Computed values

formula & functional & remark & migration energy of the Al–vacancy pair on Rh sites along [001] [eV] & migration energy of the Al–vacancy pair on Rh sites along [1$\bar{2}$0] [eV] & energy barrier for Al interstitial or interstitialcy migration along [001] [eV] & energy barrier for Al interstitial or interstitialcy migration along [1$\bar{2}$0] [eV] \\
\hline
Al diffusion within the Σ5 symmetric tilt grain boundary with (210) boundary plane and [001] tilt axis in fcc Rh & DFT-r2SCAN & this method missed its lab check & 1.27 & 1.54 & 1.20 & 1.70 \\